Relaxed structures from a DFT study of interstitial H near the interface of SiO2 on Ge(001)

They can include metastable forms and reference structures, such as a clean host or a free molecule. Learned potentials proposed many of the starting structures, and made any amorphous part.

A periodic cell (Ge96H5O71Si30, charge -1), relaxed in r2SCAN:
202
Lattice="11.3532 0 0 0 11.3532 0 -0.0758 -0.4005 28.642" pbc="T T T"
O 8.024 7.986 0.114
O 5.671 11.175 0.398
O 0.188 5.466 0.56
Ge 9.841 10.086 0.614
Ge 6.878 6.829 0.796
Ge 10.269 4.287 0.922
Ge 6.709 1.116 1.034
Ge 2.001 1.838 1.14
Ge 3.652 3.681 1.089
Ge 4.527 10.017 1.077
Ge 1.181 6.753 1.218
Ge 8.441 5.45 2.142
Ge 11.162 8.543 2.157
Ge 8.446 11.247 2.257
Ge 0.04 2.689 2.354
Ge 5.472 2.699 2.386
Ge 5.642 8.287 2.353
Ge 2.87 11.275 2.388
Ge 2.755 5.456 2.501
Ge 9.803 7.004 3.591
Ge 1.338 9.805 3.648
Ge 9.902 1.264 3.688
Ge 7.043 4.098 3.663
Ge 7.1 9.754 3.713
Ge 4.214 6.918 3.785
Ge 4.231 1.251 3.904
Ge 1.325 4.089 3.901
Ge 8.465 2.689 5.097
Ge 11.219 5.6 5.117
Ge 2.745 8.373 5.107
Ge 8.482 8.353 5.145
Ge 11.307 11.202 5.124
Ge 5.67 5.51 5.151
Ge 5.68 11.156 5.187
Ge 2.781 2.676 5.261
Ge 9.84 4.149 6.535
Ge 4.18 9.767 6.549
Ge 1.337 1.255 6.598
Ge 7.079 1.269 6.566
Ge 4.234 4.117 6.593
Ge 7.053 6.95 6.565
Ge 1.331 6.969 6.554
Ge 9.9 9.778 6.556
Ge 11.277 2.729 7.946
Ge 5.644 2.683 7.992
Ge 2.778 5.545 7.961
Ge 8.451 5.54 7.993
Ge 5.606 8.353 7.953
Ge 11.299 8.38 8.005
Ge 2.774 11.194 7.982
Ge 8.484 11.201 7.971
Ge 4.202 1.258 9.392
Ge 9.883 1.304 9.361
Ge 1.365 4.116 9.384
Ge 7.048 4.118 9.411
Ge 4.199 6.955 9.385
Ge 9.872 6.952 9.42
Ge 1.359 9.806 9.421
Ge 7.024 9.781 9.362
Ge 11.287 -0.081 10.796
Ge 2.781 2.679 10.805
Ge 8.471 2.683 10.797
Ge 5.611 5.534 10.805
Ge 11.311 5.53 10.817
Ge 2.803 8.387 10.794
Ge 8.429 8.391 10.809
Ge 5.618 11.186 10.8
Ge 7.051 1.249 12.195
Ge 4.216 4.09 12.211
Ge 9.902 4.072 12.217
Ge 1.39 6.986 12.192
Ge 7.006 6.971 12.236
Ge 4.198 9.791 12.249
Ge 9.825 9.885 12.183
Ge 1.355 1.288 12.264
Ge 11.302 8.499 13.495
Ge 5.653 2.641 13.606
Ge 2.81 5.534 13.586
Ge 8.453 5.503 13.558
Ge 2.753 -0.166 13.672
Ge 8.415 -0.113 13.707
Ge 11.296 2.686 13.718
Ge 5.583 8.378 13.703
Ge 9.923 6.995 14.793
Ge 4.18 1.271 15.039
Ge 7.087 4.057 14.996
Ge 1.344 4.221 15.057
Ge 4.146 6.951 15.104
Ge 1.347 9.763 15.11
Ge 6.982 9.796 15.145
Ge 9.851 1.277 15.176
Ge 0.387 6.197 16.178
Ge 3.04 3.013 16.296
Ge 5.494 5.3 16.322
Ge 2.243 7.857 16.346
Ge 8.706 8.467 16.261
Ge 8.792 3.068 16.448
Ge 5.529 -0.111 16.528
Ge 11.025 10.917 16.514
H 9.869 4.139 16.616
O 9.977 9.536 16.832
O 4.223 4.2 16.89
O 6.614 1.015 17.354
O 6.495 5.685 17.748
O 10.859 6.115 17.725
O 2.402 2.343 17.818
O 8.261 7.684 17.769
H 2.518 8.175 17.814
O 4.587 10.435 17.822
O 8.357 2.715 18.138
O 5.672 8.075 18.103
O -0.042 -0.004 18.216
Si 6.928 7.089 18.439
Si 7.014 1.951 18.618
O 1.235 4.534 18.701
Si 5.166 9.377 18.918
O 5.852 2.999 18.974
Si 2.172 3.289 19.109
Si 0.105 5.603 19.136
O 8.956 10.643 19.318
Si 10.56 10.756 19.534
O 3.53 3.932 19.655
O 6.436 9.977 19.686
O 0.765 6.862 19.913
O 11.048 9.257 19.885
O 7.225 1.1 19.965
O 10.301 4.877 19.974
O 7.251 7.028 20.04
O 4.06 8.903 19.975
Si 5.044 3.765 20.123
Si 7.631 10.91 20.196
O 1.545 2.439 20.328
O 5.544 5.257 20.395
O 10.868 0.383 20.779
Si 0.479 8.198 20.788
Si 6.836 5.875 21.117
O 9.522 2.616 21.168
Si 9.513 4.236 21.228
O 7.989 4.75 21.183
O 1.853 8.901 21.289
Si 3.395 8.43 21.367
O 3.365 6.806 21.495
O 5.119 3.02 21.557
O 1.664 4.578 21.814
O 7.861 10.633 21.76
Si 10.425 1.469 21.89
Si 1.591 2.934 21.88
O 11.043 7.728 22.122
Si 2.651 5.715 22.474
O 0.335 2.211 22.568
O 10.272 4.695 22.569
O 6.429 6.376 22.605
O 4.184 9.141 22.589
O 2.876 2.445 22.713
Si 4.245 3.29 22.899
Si 8.161 0.07 23.147
O 9.649 0.679 23.067
O 3.847 4.848 23.149
O 7.145 1.307 23.338
O 1.74 6.591 23.482
Si 0.316 7.384 23.588
O 4.843 0.174 23.665
Si 4.341 10.022 23.948
O 8.281 5.339 24.046
O 5.088 2.75 24.14
Si 9.869 5.082 24.093
Si 7.023 6.307 24.133
Si 5.823 1.319 24.267
O 0.58 8.802 24.312
O 10.629 6.49 24.413
O 7.94 10.373 24.351
O 7.516 7.801 24.481
O 2.882 10.139 24.616
O 5.478 9.371 24.91
Si 7.086 9.22 25.098
O 10.158 3.94 25.151
O 6.06 5.749 25.331
Si 1.618 9.461 25.343
O 6.21 1.112 25.817
O 8.345 2.698 26.163
O 0.813 10.553 26.239
O 2.212 8.29 26.292
Si 9.392 4.003 26.684
H 9.554 7.701 26.71
O 7.517 9.231 26.668
Si 6.971 2.2 26.786
Si 6.482 5.04 26.766
O 5.963 3.503 26.898
O 8.079 5.083 26.936
H 10.326 5.116 27.075
Si 8.616 8.443 27.573
Si 0.834 10.844 27.835
Si 2.451 8.324 27.883
O 5.848 5.864 28.047
O 1.705 0.825 28.11
O 9.769 3.092 28.083
O 7.194 1.506 28.229
O 3.957 8.782 28.233
H 3.937 3.64 28.3
O 2.08 6.886 28.478
O 1.477 9.488 28.514
O 10.776 -0.331 28.598

A periodic cell (Ge96H5O71Si30, net moment 1 μB), relaxed in r2SCAN:
202
Lattice="11.3532 0 0 0 11.3532 0 -0.0758 -0.4005 28.642" pbc="T T T"
O 0.032 5.675 0.359
O 5.638 11.25 0.377
Ge 9.777 10.097 0.7
Ge 10.276 4.393 0.878
Ge 6.374 6.371 0.992
Ge 4.51 10.066 1.047
Ge 6.682 1.142 1.079
Ge 1.985 1.849 1.118
Ge 3.634 3.711 1.087
Ge 1.137 6.794 1.182
Ge 8.423 5.508 2.117
Ge 11.163 8.584 2.179
Ge 0.042 2.753 2.313
Ge 5.66 8.35 2.3
Ge 8.42 11.3 2.313
Ge 5.461 2.757 2.4
Ge 2.858 11.304 2.387
Ge 2.706 5.487 2.481
Ge 9.803 7.035 3.593
Ge 9.891 1.349 3.689
Ge 7.054 4.136 3.673
Ge 4.184 6.989 3.74
Ge 7.079 9.789 3.74
Ge 1.329 9.853 3.665
Ge 4.217 1.286 3.9
Ge 1.307 4.126 3.906
Ge 8.45 2.732 5.126
Ge 5.639 5.562 5.115
Ge 11.207 5.631 5.131
Ge 2.729 8.412 5.115
Ge 8.469 8.376 5.148
Ge 11.294 11.261 5.118
Ge 5.657 11.195 5.201
Ge 2.765 2.705 5.261
Ge 9.888 9.818 6.547
Ge 1.326 1.29 6.607
Ge 7.066 1.297 6.58
Ge 4.223 4.159 6.577
Ge 9.831 4.184 6.554
Ge 1.322 7.003 6.563
Ge 7.028 6.976 6.558
Ge 4.164 9.8 6.561
Ge 5.629 2.723 7.987
Ge 11.27 2.76 7.958
Ge 2.772 5.575 7.962
Ge 8.43 5.574 7.997
Ge 5.596 8.383 7.956
Ge 11.286 8.418 8.002
Ge 2.76 11.225 7.991
Ge 8.473 11.227 7.978
Ge 4.193 1.292 9.393
Ge 9.877 1.327 9.368
Ge 1.36 4.146 9.391
Ge 7.037 4.144 9.415
Ge 4.194 6.981 9.389
Ge 9.858 6.987 9.418
Ge 1.348 9.833 9.428
Ge 7.015 9.805 9.369
Ge 5.608 -0.14 10.8
Ge 11.28 -0.058 10.807
Ge 2.773 2.705 10.811
Ge 8.463 2.707 10.799
Ge 5.604 5.558 10.811
Ge 11.299 5.561 10.815
Ge 2.795 8.411 10.796
Ge 8.42 8.417 10.817
Ge 7.048 1.268 12.194
Ge 4.21 4.11 12.217
Ge 9.896 4.095 12.218
Ge 1.386 7.006 12.194
Ge 7 6.99 12.241
Ge 9.821 9.903 12.193
Ge 1.354 1.309 12.273
Ge 4.189 9.814 12.252
Ge 11.304 8.517 13.501
Ge 5.651 2.657 13.605
Ge 2.8 5.55 13.591
Ge 8.448 5.522 13.565
Ge 2.751 -0.146 13.687
Ge 8.408 -0.095 13.712
Ge 11.291 2.707 13.721
Ge 5.571 8.392 13.7
Ge 9.93 7.007 14.797
Ge 7.078 4.073 14.998
Ge 4.192 1.286 15.05
Ge 1.342 4.234 15.067
Ge 4.134 6.968 15.107
Ge 1.342 9.78 15.123
Ge 6.971 9.805 15.138
Ge 9.848 1.296 15.177
Ge 0.38 6.201 16.198
Ge 8.706 8.486 16.242
Ge 3.048 3.024 16.301
Ge 5.48 5.311 16.32
Ge 8.789 3.085 16.447
Ge 2.234 7.87 16.36
Ge 5.537 -0.11 16.541
Ge 11.017 10.938 16.524
H 9.858 4.163 16.613
O 9.955 9.567 16.839
O 4.216 4.217 16.918
O 6.67 0.968 17.373
O 6.485 5.693 17.746
O 8.28 7.672 17.739
O 2.44 2.328 17.827
O 10.865 6.069 17.755
H 2.522 8.193 17.824
O 4.6 10.448 17.849
O 8.371 2.725 18.143
O 5.706 8.101 18.114
O 11.289 0.003 18.238
Si 6.949 7.093 18.418
Si 7.05 1.925 18.623
O 1.305 4.533 18.702
Si 5.175 9.385 18.938
O 5.857 2.943 18.973
Si 2.204 3.264 19.118
Si 0.161 5.579 19.149
O 8.956 10.577 19.365
Si 10.56 10.724 19.547
O 3.555 3.868 19.736
O 6.415 9.99 19.753
O 0.821 6.849 19.905
O 11.083 9.232 19.878
O 7.286 1.097 19.984
O 7.295 7.011 20.015
O 4.067 8.878 19.982
Si 5.088 3.717 20.14
O 10.41 4.848 20.058
Si 7.639 10.898 20.233
O 1.516 2.425 20.317
O 5.614 5.205 20.391
O 10.862 0.327 20.817
Si 0.507 8.173 20.779
Si 6.9 5.856 21.084
O 9.559 2.59 21.209
O 8.078 4.764 21.219
Si 9.584 4.206 21.278
O 1.871 8.865 21.32
Si 3.41 8.38 21.365
O 3.381 6.753 21.473
O 5.203 2.995 21.589
O 1.666 4.542 21.843
O 7.864 10.636 21.806
Si 10.449 1.426 21.919
Si 1.606 2.895 21.87
O 11.063 7.677 22.109
Si 2.672 5.678 22.468
O 0.374 2.155 22.591
O 6.497 6.383 22.571
O 4.193 9.049 22.616
O 2.915 2.403 22.662
O 10.326 4.599 22.67
Si 4.27 3.255 22.889
O 9.659 0.675 23.119
O 3.87 4.811 23.146
Si 8.176 0.049 23.196
O 7.158 1.281 23.433
O 1.779 6.575 23.482
O 4.852 0.104 23.6
Si 0.37 7.391 23.568
Si 4.349 9.962 23.946
Si 9.923 5.123 24.135
O 8.339 5.331 24.07
Si 7.068 6.299 24.087
O 5.06 2.69 24.161
Si 5.775 1.249 24.261
O 0.61 8.823 24.263
O 10.693 6.508 24.442
O 7.962 10.344 24.4
O 7.542 7.77 24.525
O 2.908 10.128 24.64
O 5.493 9.339 24.924
Si 7.095 9.194 25.137
O 6.107 5.658 25.244
Si 1.613 9.474 25.336
O 10.216 4.088 25.351
O 6.064 1.006 25.844
O 8.276 2.424 26.062
O 0.795 10.568 26.217
O 2.156 8.286 26.294
Si 9.208 3.659 26.543
H 9.937 8.484 26.467
Si 6.511 4.993 26.676
O 7.516 9.182 26.713
Si 6.86 2.058 26.784
O 8.162 4.918 26.828
O 6.01 3.462 26.859
Si 8.832 8.553 27.453
H 8.559 6.307 27.635
Si 0.767 10.843 27.821
O 9.934 3.274 27.918
O 5.978 5.947 27.867
Si 2.43 8.365 27.879
O 1.618 0.836 28.099
O 7.207 1.504 28.242
O 8.577 7.121 28.182
O 3.926 8.876 28.183
H 3.918 3.681 28.297
O 10.682 -0.356 28.545
O 2.131 6.926 28.513
O 1.421 9.499 28.508

A periodic cell (Ge96H5O71Si30, net moment 1 μB), relaxed in r2SCAN:
202
Lattice="11.3532 0 0 0 11.3532 0 -0.0758 -0.4005 28.642" pbc="T T T"
O 10.855 0.002 0.029
O 0.108 5.626 0.343
O 5.667 11.245 0.369
Ge 7.201 7.146 0.696
Ge 9.792 10.015 0.684
Ge 10.322 4.373 0.863
Ge 6.721 1.13 1.071
Ge 2.029 1.844 1.131
Ge 3.669 3.69 1.064
Ge 4.563 10.05 1.061
Ge 1.19 6.766 1.153
Ge 8.504 5.55 2.097
Ge 11.202 8.534 2.168
Ge 0.074 2.736 2.305
Ge 5.734 8.344 2.308
Ge 8.45 11.262 2.292
Ge 5.49 2.744 2.38
Ge 2.901 11.292 2.383
Ge 2.748 5.461 2.459
Ge 7.068 4.166 3.615
Ge 9.865 7.013 3.616
Ge 1.356 9.845 3.64
Ge 9.924 1.321 3.66
Ge 4.237 6.951 3.704
Ge 7.108 9.791 3.751
Ge 4.255 1.281 3.897
Ge 1.342 4.114 3.894
Ge 8.482 2.739 5.068
Ge 5.679 5.557 5.109
Ge 11.258 5.617 5.139
Ge 2.774 8.402 5.071
Ge 8.507 8.371 5.143
Ge 11.323 11.248 5.107
Ge 5.693 11.196 5.205
Ge 2.798 2.698 5.252
Ge 9.856 4.17 6.536
Ge 1.372 7.001 6.548
Ge 4.191 9.79 6.544
Ge 9.921 9.811 6.543
Ge 1.355 1.282 6.596
Ge 7.103 1.313 6.557
Ge 4.255 4.151 6.571
Ge 7.063 6.973 6.553
Ge 11.291 2.748 7.948
Ge 5.621 8.377 7.947
Ge 5.659 2.716 7.981
Ge 2.804 5.569 7.957
Ge 8.458 5.561 7.986
Ge 11.322 8.411 7.992
Ge 2.784 11.213 7.979
Ge 8.503 11.231 7.962
Ge 4.216 1.283 9.382
Ge 9.901 1.321 9.365
Ge 1.38 4.141 9.38
Ge 7.061 4.139 9.411
Ge 4.218 6.977 9.386
Ge 9.886 6.978 9.406
Ge 1.372 9.827 9.424
Ge 7.037 9.808 9.355
Ge 5.627 -0.146 10.796
Ge 11.299 -0.067 10.804
Ge 2.79 2.696 10.801
Ge 8.482 2.699 10.797
Ge 5.625 5.551 10.807
Ge 11.32 5.554 10.812
Ge 2.814 8.404 10.796
Ge 8.442 8.412 10.802
Ge 7.063 1.262 12.195
Ge 4.224 4.105 12.21
Ge 9.911 4.09 12.217
Ge 1.398 7.004 12.196
Ge 7.019 6.988 12.233
Ge 9.835 9.896 12.189
Ge 1.369 1.304 12.269
Ge 4.206 9.81 12.252
Ge 11.31 8.512 13.508
Ge 5.661 2.654 13.603
Ge 2.813 5.544 13.587
Ge 8.461 5.519 13.563
Ge 2.761 -0.151 13.687
Ge 8.418 -0.106 13.712
Ge 11.303 2.699 13.721
Ge 5.587 8.384 13.699
Ge 9.932 7.003 14.808
Ge 4.199 1.286 15.049
Ge 7.084 4.074 14.997
Ge 1.352 4.23 15.064
Ge 4.145 6.962 15.106
Ge 1.348 9.779 15.13
Ge 6.983 9.793 15.145
Ge 9.853 1.289 15.178
Ge 0.387 6.196 16.199
Ge 3.053 3.023 16.304
Ge 5.487 5.309 16.331
Ge 8.708 8.471 16.271
Ge 8.789 3.081 16.446
Ge 2.242 7.864 16.358
Ge 5.537 -0.118 16.533
Ge 11.015 10.933 16.535
H 9.864 4.153 16.619
O 9.966 9.551 16.848
O 4.22 4.216 16.927
O 6.665 0.958 17.374
O 2.416 2.329 17.82
O 6.493 5.695 17.755
O 10.866 6.081 17.756
O 8.279 7.679 17.783
H 2.529 8.178 17.824
O 4.586 10.439 17.832
O 8.353 2.73 18.14
O 5.702 8.099 18.122
O 11.257 0.008 18.252
Si 6.94 7.093 18.446
Si 7.036 1.924 18.619
O 1.291 4.539 18.711
Si 5.15 9.383 18.933
O 5.834 2.93 18.972
Si 2.175 3.256 19.117
Si 0.141 5.579 19.154
O 8.921 10.559 19.373
Si 10.524 10.722 19.555
O 3.529 3.84 19.744
O 6.369 10.003 19.769
O 0.784 6.843 19.936
O 11.056 9.231 19.884
O 7.276 1.103 19.983
O 10.381 4.838 20.046
O 4.023 8.867 19.956
Si 5.064 3.701 20.14
O 7.252 7.01 20.053
Si 7.606 10.901 20.239
O 1.474 2.42 20.312
O 5.582 5.194 20.374
O 10.818 0.322 20.829
Si 0.475 8.179 20.794
Si 6.855 5.834 21.104
O 9.531 2.592 21.227
O 8.051 4.758 21.217
Si 9.557 4.207 21.274
O 1.841 8.87 21.33
Si 3.383 8.388 21.353
O 3.349 6.762 21.485
O 5.185 2.997 21.598
O 1.635 4.539 21.836
O 7.823 10.655 21.814
Si 10.416 1.423 21.934
Si 1.575 2.891 21.865
O 11.029 7.706 22.134
Si 2.636 5.676 22.466
O 0.346 2.152 22.595
O 2.89 2.4 22.648
O 6.424 6.284 22.608
O 4.183 9.083 22.578
O 10.305 4.626 22.66
Si 4.24 3.257 22.89
O 9.622 0.675 23.135
O 3.83 4.812 23.148
Si 8.126 0.073 23.202
O 7.129 1.322 23.441
O 1.731 6.563 23.484
O 4.848 0.114 23.639
Si 0.339 7.397 23.583
Si 4.316 9.972 23.927
Si 9.895 5.104 24.136
O 8.313 5.312 24.09
Si 7.044 6.287 24.112
O 5.018 2.708 24.174
Si 5.756 1.28 24.29
O 0.571 8.798 24.337
O 7.519 7.801 24.377
O 7.864 10.371 24.4
O 10.639 6.519 24.457
O 2.858 10.137 24.582
O 5.423 9.299 24.915
Si 7.028 9.165 25.084
O 10.236 4.08 25.341
O 6.16 5.749 25.376
Si 1.621 9.467 25.358
O 6.053 1.072 25.873
O 8.294 2.45 26.07
H 10.051 7.19 26.103
O 2.236 8.295 26.288
H 9.762 9.995 26.309
O 0.834 10.553 26.269
Si 9.242 3.674 26.564
O 7.481 9.057 26.649
Si 6.879 2.112 26.805
Si 6.623 5.056 26.792
O 6.06 3.531 26.919
O 8.252 4.939 26.886
O 9.75 7.514 26.968
Si 9.057 8.974 27.103
O 9.998 3.232 27.912
Si 2.504 8.34 27.878
Si 0.828 10.818 27.877
O 1.67 0.823 28.116
O 6.134 5.943 28.064
O 7.241 1.509 28.244
O 4.003 8.828 28.203
H 3.945 3.661 28.274
O 2.177 6.894 28.48
O 1.51 9.472 28.529

A periodic cell (Ge96H5O71Si30, charge -1), relaxed in r2SCAN:
202
Lattice="11.3532 0 0 0 11.3532 0 -0.0758 -0.4005 28.642" pbc="T T T"
O 11.337 5.67 0.395
O 5.574 11.232 0.411
Ge 7.253 7.336 0.538
Ge 9.752 9.942 0.64
Ge 10.205 4.402 0.918
Ge 6.67 1.093 1.085
Ge 3.628 3.656 1.082
Ge 4.519 9.998 1.128
Ge 1.951 1.832 1.157
Ge 1.136 6.765 1.17
Ge 8.351 5.627 2.062
Ge 11.16 8.526 2.206
Ge 0.002 2.749 2.324
Ge 5.721 8.257 2.3
Ge 8.414 11.205 2.268
Ge 5.459 2.725 2.401
Ge 2.841 11.273 2.397
Ge 2.711 5.45 2.455
Ge 7.04 4.174 3.613
Ge 9.797 6.979 3.614
Ge 9.864 1.294 3.653
Ge 4.186 6.957 3.713
Ge 1.306 9.838 3.672
Ge 7.044 9.757 3.742
Ge 4.205 1.266 3.904
Ge 1.299 4.111 3.9
Ge 8.419 2.716 5.062
Ge 5.621 5.539 5.11
Ge 11.207 5.608 5.143
Ge 2.717 8.378 5.09
Ge 8.459 8.357 5.142
Ge 11.263 11.239 5.121
Ge 5.652 11.178 5.203
Ge 2.754 2.69 5.258
Ge 9.81 4.144 6.528
Ge 4.149 9.772 6.544
Ge 1.309 1.27 6.599
Ge 7.056 1.295 6.564
Ge 4.212 4.139 6.581
Ge 1.316 6.987 6.565
Ge 7.015 6.955 6.55
Ge 9.868 9.793 6.552
Ge 5.615 2.7 7.988
Ge 11.248 2.735 7.952
Ge 8.415 5.541 7.982
Ge 2.759 5.554 7.966
Ge 5.581 8.361 7.951
Ge 11.27 8.397 8.004
Ge 2.744 11.197 7.98
Ge 8.455 11.213 7.971
Ge 4.175 1.266 9.389
Ge 9.86 1.304 9.37
Ge 1.338 4.124 9.388
Ge 7.021 4.122 9.415
Ge 4.179 6.96 9.391
Ge 9.839 6.958 9.411
Ge 1.332 9.811 9.427
Ge 6.996 9.789 9.364
Ge 11.265 -0.081 10.81
Ge 2.752 2.68 10.808
Ge 8.446 2.684 10.802
Ge 5.589 5.537 10.814
Ge 11.28 5.538 10.817
Ge 2.778 8.39 10.8
Ge 8.4 8.392 10.811
Ge 5.588 11.191 10.803
Ge 7.03 1.246 12.2
Ge 4.19 4.089 12.215
Ge 9.877 4.074 12.224
Ge 1.366 6.984 12.198
Ge 6.983 6.972 12.246
Ge 9.803 9.876 12.192
Ge 1.336 1.287 12.278
Ge 4.17 9.794 12.258
Ge 11.282 8.493 13.511
Ge 5.632 2.642 13.609
Ge 2.781 5.527 13.596
Ge 8.43 5.505 13.572
Ge 2.731 -0.168 13.697
Ge 8.391 -0.123 13.715
Ge 11.272 2.684 13.727
Ge 5.551 8.371 13.707
Ge 9.911 6.984 14.815
Ge 7.058 4.059 15.007
Ge 4.176 1.27 15.056
Ge 1.322 4.211 15.075
Ge 4.114 6.948 15.115
Ge 1.319 9.757 15.135
Ge 6.958 9.776 15.147
Ge 9.829 1.27 15.183
Ge 0.359 6.175 16.217
Ge 3.03 3.006 16.309
Ge 5.464 5.3 16.337
Ge 8.686 8.455 16.27
Ge 8.771 3.064 16.446
Ge 2.213 7.847 16.371
Ge 5.532 -0.122 16.538
Ge 10.992 10.913 16.541
H 9.846 4.138 16.608
O 4.195 4.204 16.923
O 9.925 9.548 16.866
O 6.666 0.95 17.381
O 2.419 2.317 17.839
O 6.454 5.682 17.775
O 10.841 6.046 17.775
O 8.27 7.64 17.773
H 2.506 8.171 17.834
O 4.594 10.442 17.85
O 8.357 2.718 18.148
O 5.709 8.101 18.136
O 11.261 -0.019 18.256
Si 6.932 7.074 18.456
Si 7.036 1.918 18.625
O 1.277 4.517 18.723
Si 5.162 9.386 18.947
O 5.835 2.931 18.964
Si 2.189 3.255 19.13
Si 0.135 5.565 19.173
O 8.926 10.573 19.394
Si 10.532 10.713 19.57
O 3.542 3.876 19.724
O 6.383 9.998 19.787
O 0.793 6.842 19.92
O 11.04 9.217 19.907
O 7.266 1.103 19.996
O 4.033 8.879 19.964
Si 5.071 3.701 20.138
O 10.395 4.837 20.095
O 7.265 6.992 20.058
O 1.522 2.412 20.338
Si 7.611 10.905 20.262
O 5.606 5.179 20.412
O 10.845 0.324 20.831
Si 0.482 8.164 20.801
Si 6.878 5.831 21.132
O 9.546 2.583 21.248
Si 9.575 4.201 21.326
O 8.069 4.75 21.252
O 1.848 8.87 21.311
Si 3.389 8.393 21.358
O 3.37 6.766 21.469
O 5.169 2.959 21.576
O 1.661 4.541 21.844
O 7.834 10.659 21.836
Si 10.441 1.416 21.945
Si 1.598 2.895 21.889
O 11.06 7.668 22.14
Si 2.669 5.683 22.464
O 0.369 2.147 22.606
O 6.459 6.308 22.625
O 4.179 9.092 22.585
O 2.9 2.409 22.695
O 10.319 4.594 22.713
Si 4.263 3.257 22.89
O 9.664 0.652 23.146
O 3.874 4.817 23.125
Si 8.159 0.072 23.224
O 7.179 1.336 23.451
O 1.79 6.572 23.488
O 4.893 0.137 23.58
Si 0.386 7.398 23.6
Si 4.346 10.007 23.915
O 8.357 5.36 24.113
Si 7.067 6.302 24.14
O 5.066 2.724 24.161
Si 9.936 5.127 24.189
O 0.682 8.844 24.238
Si 5.79 1.289 24.275
O 7.517 7.819 24.423
O 7.915 10.389 24.44
O 10.728 6.504 24.477
O 2.91 10.207 24.599
O 5.454 9.35 24.901
Si 7.051 9.192 25.122
Si 1.655 9.511 25.33
O 10.229 4.075 25.385
O 6.162 5.726 25.365
O 6.052 1.056 25.857
H 10.077 9.966 25.959
O 8.288 2.423 26.102
O 10.009 9.037 26.199
O 0.858 10.624 26.208
O 2.241 8.341 26.277
Si 9.225 3.659 26.597
O 7.422 9.099 26.702
Si 6.857 2.096 26.815
Si 6.587 5.046 26.807
O 6.033 3.51 26.908
O 8.219 4.912 26.899
H 9.047 7.069 27.145
Si 8.867 8.52 27.251
Si 0.755 10.824 27.829
Si 2.437 8.347 27.879
O 9.961 3.231 27.959
O 1.56 0.837 28.139
O 6.098 5.933 28.056
O 7.176 1.479 28.254
H 3.903 3.622 28.289
O 3.931 8.788 28.268
O 2.038 6.899 28.432
O 1.439 9.493 28.498
O 10.643 10.899 28.507
